DFT results

Within DFT (PBEsol), the band of the symmetric C-H stretch of CH2 bonded to two C (mixed with the symmetric C-H stretch of CH2 bonded to C and Si; one mode per cell) at the reacting site after the step O-H* + Si(nPr)Cl3 → O-Si(nPr)Cl2* + HCl on amorphous SiO2 with 4.1 OH per nm² (1.5 nm² cell) (remark: such values missed their lab check in r2SCAN+rVV10; one small patch, and a learned potential made the glass; the product may have lower forms) is found to have a harmonic frequency of 2951 1/cm.